Simulation summary

[DFT (PBEsol)] CoCuAl2 (No. 225), Li substituting for Cu (LiCu), substituted fraction x = 1/8: density of electronic states g(E) within roughly 0.4 eV on either side of the Fermi level = 0.513 states/eV per atom
[HISS] TiAl2 (No. 141), Hg substituting for Al (HgAl) (next to 6 Al and 6 Ti), substituted fraction x = 1/16: density of electronic states g(E) within roughly 0.4 eV on either side of the Fermi level = 0.299 states/eV per atom
[DFT (PBEsol)] Ba4AgAs (No. 10): density of electronic states g(E) within roughly 0.4 eV on either side of the Fermi level = 1.087 states/eV per atom
[HSE06 hybrid DFT] HfTaFe4 (No. 216): density of electronic states g(E) within roughly 0.4 eV on either side of the Fermi level = 0.436 states/eV per atom, spin polarisation near the Fermi level = 35.57 %, highest spin moment of any atom = 2.915 μ_B
[r2SCAN meta-GGA] BaPtAl2 (No. 63), neutral antisite Al on the Pt sublattice (AlPt), calculated in a cell of 32 atoms: density of electronic states g(E) within roughly 0.4 eV on either side of the Fermi level = 0.486 states/eV per atom
[HSE06 hybrid DFT] Ti4TaRu (C2/m): density of electronic states g(E) within roughly 0.4 eV on either side of the Fermi level = 0.690 states/eV per atom
[r2SCAN meta-GGA] In3S4 (No. 141): density of electronic states g(E) within roughly 0.4 eV on either side of the Fermi level = 0.326 states/eV per atom
[DFT (PBEsol)] Y2Ni4GeAs3 (P-4m2), Co substituting for As (5-fold site), 16.7% Co: density of electronic states g(E) within roughly 0.4 eV on either side of the Fermi level = 0.674 states/eV per atom, spin polarisation near the Fermi level = -18.65 %, total spin moment per cell = 2.548 μ_B, highest spin moment of any atom = 1.621 μ_B
[r2SCAN+D3(BJ)-ATM] Nb2C (Pnma), Ge substituting for C, 1 in 8: density of electronic states g(E) within roughly 0.4 eV on either side of the Fermi level = 0.444 states/eV per atom
[DFT-LDA] Hf2Ni (No. 140), Cu substituting for Ni (CuNi), 25% Cu doping: density of electronic states g(E) within roughly 0.4 eV on either side of the Fermi level = 1.031 states/eV per atom
[r2SCAN+D3(BJ)] Nb2Mo3S7Se3 (No. 8): density of electronic states g(E) within roughly 0.4 eV on either side of the Fermi level = 0.238 states/eV per atom
[DFT (PBEsol)] Ti2NbSi2 (P4/mbm), Mn substituting for Ti, 1 in 12: density of electronic states g(E) within roughly 0.4 eV on either side of the Fermi level = 0.532 states/eV per atom, spin polarisation near the Fermi level = 7.79 %, total spin moment per cell = 1.47 μ_B, highest spin moment of any atom = 1.839 μ_B
[DFT (PBEsol)] In4GeS3 (No. 139), neutral vacant In site (VIn) (next to 1 Ge and 5 S), calculated in a cell of 32 atoms: density of electronic states g(E) within roughly 0.4 eV on either side of the Fermi level = 0.220 states/eV per atom
[DFT (PBEsol)] TaTi7Ru6Cu2 (No. 47), middle dopant pair: density of electronic states g(E) within roughly 0.4 eV on either side of the Fermi level = 0.556 states/eV per atom, defect pairing energy (negative when pairing is favourable) = 0.003 eV
[HSE06 hybrid DFT] TaNb2Mo3 (No. 51), neutral antisite Ta on the Mo sublattice (TaMo) (site 2 of 3), calculated in a cell of 24 atoms: density of electronic states g(E) within roughly 0.4 eV on either side of the Fermi level = 0.686 states/eV per atom
[BEEF-vdW] SrPdSb (P63/mmc): density of electronic states g(E) within roughly 0.4 eV on either side of the Fermi level = 0.754 states/eV per atom
[DFT (PBEsol)] Hf3AlN (No. 63), Pb substituting for Al (PbAl), substituted fraction x = 1/6: density of electronic states g(E) within roughly 0.4 eV on either side of the Fermi level = 0.485 states/eV per atom
[HSE06 hybrid DFT] K2MgCoH6 (No. 147), neutral vacant K site (VK), calculated in a cell of 30 atoms: density of electronic states g(E) within roughly 0.4 eV on either side of the Fermi level = 0.189 states/eV per atom
[DFT (PBEsol)] IrIn3 (No. 62): density of electronic states g(E) within roughly 0.4 eV on either side of the Fermi level = 0.385 states/eV per atom
[DFT-LDA] LaYPS (R3m): density of electronic states g(E) within roughly 0.4 eV on either side of the Fermi level = 0.366 states/eV per atom
[DFT (PBEsol)] uranium dodecaboride (UB12) (No. 225): density of electronic states g(E) within roughly 0.4 eV on either side of the Fermi level = 0.334 states/eV per atom
[SCAN+rVV10] Y4Ir7Ge6 (No. 229), neutral antisite Ge on the Ir sublattice (GeIr) (4-fold site), calculated in a cell of 34 atoms: density of electronic states g(E) within roughly 0.4 eV on either side of the Fermi level = 0.255 states/eV per atom
[HSE06 hybrid DFT] Ca3Au4 (No. 148), Ag substituting for Au (AgAu) (site 1 of 3), substituted fraction x = 1/16: density of electronic states g(E) within roughly 0.4 eV on either side of the Fermi level = 0.355 states/eV per atom
[HSE06 hybrid DFT] Sr6ZnIn (C2/m), K substituting for Sr (12-fold site), 1 in 24: density of electronic states g(E) within roughly 0.4 eV on either side of the Fermi level = 0.728 states/eV per atom